Computed values

We ran LAK on r2SCAN geometries on an O atom (neighbours Ga at 1.82 Å (which has 4 O), Zn at 1.97 Å (4 O), Zn at 2.03 Å (4 O); H at 2.29 Å; 2.29 Å from the defect) at an O vacancy holding one H (charge -1; as H on metal; the missing O was bonded to 3 In; nearest metals In at 1.6 Å, In at 1.9 Å, In at 2.1 Å, Zn at 3.0 Å and Zn at 3.3 Å) in low-density a-InGaZnO$_4$ model with ρ = 4.75 g·cm⁻³ (remark: such values missed their lab check; a learned potential made the glass; it may ionize in a larger cell; metals trap two of the electrons, and in HSE06 such forms are almost never as stable as charge +1; the sign means little, as η is near 1) and found that its NQCC C_Q for ¹⁷O is 4.99 MHz and its electric field gradient asymmetry parameter is 0.84.